Relaxed structures from a DFT study of the aqueous cleavage of the Ge-Ge bond of Ge(GeH3)3-GeH3 (a cluster model of germanium) by F⁻ with NH4⁺; 3 further explicit waters, its parts already together

They can include metastable forms and fragments. Learned potentials proposed many of the starting structures.

The reactants' complex (1 F, 5 Ge, 22 H, 1 N and 3 O atoms, singlet), relaxed in B3LYP-D4 in a continuum of water:
32
pbc="F F F"
Ge 1.102 4.189 0.258
Ge 0.814 1.766 0.338
Ge 2.85 0.706 -0.487
Ge -1.056 1.158 -1.104
Ge 0.384 1.138 2.658
F -0.776 -3.346 -1.448
N 0.115 -2.216 0.739
O -3.134 -2.421 -0.876
O 0.996 -2.149 -2.966
O -2.436 -1.187 1.48
H 2.286 4.633 1.145
H 1.381 4.663 -1.185
H -0.166 4.913 0.761
H 4.055 1.007 0.429
H 3.187 1.205 -1.909
H 2.681 -0.83 -0.558
H -1.022 1.994 -2.402
H -2.4 1.433 -0.394
H -1.009 -0.33 -1.491
H 0.717 -0.342 2.937
H -1.101 1.372 3.014
H 1.244 2.001 3.608
H 0.511 -2.869 1.42
H 0.818 -1.506 0.513
H -0.729 -1.755 1.142
H -0.182 -2.728 -0.147
H -3.384 -1.79 -1.568
H -2.243 -2.777 -1.159
H 0.311 -2.598 -2.402
H 1.459 -1.553 -2.358
H -2.49 -0.225 1.383
H -2.78 -1.554 0.627

The products' complex (1 F, 5 Ge, 22 H, 1 N and 3 O atoms, singlet), relaxed in B3LYP-D4 in a continuum of water:
32
pbc="F F F"
Ge -0.338 1.611 0.145
Ge -0.676 -0.8 0.443
Ge 1.293 -2.065 1.173
Ge -2.83 -1.467 1.399
Ge -0.754 0.84 4.168
F -0.869 -1.402 -1.315
N 3.102 0.533 -1.102
O -2.271 0.375 -3.016
O 1.407 -0.73 -2.861
O 0.125 1.263 -4.205
H -1.672 2.363 0.309
H 0.236 1.883 -1.256
H 0.658 2.107 1.209
H 1.877 -2.805 -0.046
H 2.354 -1.104 1.742
H 0.899 -3.088 2.254
H -2.676 -2.762 2.22
H -3.821 -1.709 0.243
H -3.37 -0.349 2.309
H -0.32 -0.371 3.323
H -1.598 0.344 5.356
H -1.588 1.795 3.3
H 3.125 1.536 -1.3
H 4.069 0.202 -1.144
H -1.485 0.752 -3.473
H 2.802 0.435 -0.13
H 0.37 2.095 -3.772
H 0.653 0.567 -3.73
H 0.5 1.566 4.687
H 0.656 -1.052 -2.328
H 2.024 -0.288 -2.2
H -1.882 -0.276 -2.403

An intermediate (1 F, 5 Ge, 22 H, 1 N and 3 O atoms, singlet), relaxed in B3LYP-D4 in a continuum of water:
32
pbc="F F F"
Ge 1.566 -0.791 -1.296
Ge -0.036 -1.65 0.338
Ge 0.709 -3.508 1.74
Ge -1.774 -0.203 1.263
Ge 2.185 0.465 2.45
F -1.125 -2.648 -0.896
N 0.19 2.854 -1.447
O 0.688 3.304 1.29
O -2.21 -1.125 -2.816
O -2.182 1.486 -2.01
H 2.732 -1.79 -1.442
H 0.88 -0.63 -2.668
H 2.136 0.571 -0.86
H 2.245 -3.626 1.689
H 0.091 -4.833 1.242
H 0.275 -3.276 3.201
H -3.117 -0.468 0.551
H -1.406 1.282 1.105
H -1.937 -0.513 2.765
H 2.19 -0.343 3.834
H 3.426 -0.337 1.836
H 1.1 -0.543 1.775
H 0.102 3.772 -1.896
H -1.803 -1.714 -2.139
H -0.681 2.295 -1.624
H 0.996 2.365 -1.851
H 0.351 2.985 -0.418
H 1.192 2.543 1.68
H -1.676 -1.257 -3.614
H -0.16 3.289 1.761
H -2.161 0.534 -2.287
H -2.785 1.509 -1.252
